Simulation summary

* NH-terminated TiN(111) (1 ML of NH on the sites of the next N layer), surface Ti atom (bonded to 3 N, and to O of the adsorbate; 0.7 Å above the adsorbate-free surface's top heavy atom) beside intact adsorbed OH, coverage 1.08 per nm²: RPBE ΔSCF on r2SCAN+rVV10 geometries (remark: its lab check passed, but had no case like this; an idealized termination; a bond of the surface opens) core-level Ti 2p3/2 binding-energy shift (relative to the substrate's own line) 0.92 eV
* clean (001) face of TiSi2 in the C54 structure, surface Ti atom (bonded to 8 Si, and to Cl and Mo of the adsorbate; level with the adsorbate-free surface's top heavy atom) beside intact adsorbed MoOCl4, coverage 0.64 per nm²: PBEsol ΔSCF on r2SCAN+rVV10 geometries (remark: its lab check passed, but had no case like this; the thin slab distorts; the surface is metastable, as it has a lower form; partly dissociated, with a bond stretched by over 18%; at best metastable, as a reacted form is lower) core-level Ti 2p3/2 binding-energy shift (relative to the substrate's own line) 0.64 eV
* hydroxylated anatase TiO2(001) slab with 4.7 terminally bound OH per nm² of surface, surface Ti atom (bonded to 6 O; 1.6 Å below the adsorbate-free surface's top heavy atom) beside reacted MeSO3H (split into CH3O3S (on Ti) and H (on O)), coverage 0.78 per nm²: r2SCAN ΔSCF on r2SCAN+rVV10 geometries (remark: its lab check passed, but had no case like this; the real surface's full reconstruction is left out; other products may be lower; less sure for a transition metal in a compound) core-level Ti 2p3/2 binding-energy shift (relative to the substrate's own line) -0.15 eV, initial-state part of the Ti 2p3/2 shift (relative to the substrate's own line) -0.46 eV, final-state (screening) part of the Ti 2p3/2 shift (relative to the substrate's own line) 0.31 eV